Simulation summary

Q: What does HSE06+D3 give for orthorhombic Sr₁₁CdSn₁₂O₂₄ (Amm2, #38)?
A: The magnetic moment is 0.0 μB/atom.

Task: estimate the r2SCAN result for the (111) surface of cubic Sr₃PbN (Pm3̄m, #221).
Answer: surface energy 0.7 J/m2

Task: estimate the RPBE result for the (111̄) surface of monoclinic La₂Ru₂Sn (C2/c, #15).
Answer: adsorption energy of N by RPBE -0.76 eV

Task: estimate the r²SCAN+rVV10 result for cubic NbNi₄Cu₄InGa₆ (P4̄3m, #215).
Answer: volume 13 Å³/atom

Q: What does r²SCANh give for triclinic InGa₇O₁₂ (P1̄, #2)?
A: The calculated band gap is 3.8 eV.

Task: estimate the r2SCAN result for monoclinic CrZrNb₁₀Te₁₆ (Pm, #6) (remark: the magnetic order is undecided).
Answer: magnetic moment 0.0 μB/atom

Task: estimate the r²SCAN+rVV10 result for rhombohedral Ba₃₂OTe₃₁ (R3m, #160).
Answer: formation energy -2.1 eV/atom

Task: estimate the r²SCAN+rVV10 result for the (011̄1) surface of trigonal BiSe₂ (bismuth diselenide) (P3̄m1, #164).
Answer: work function 5.0 eV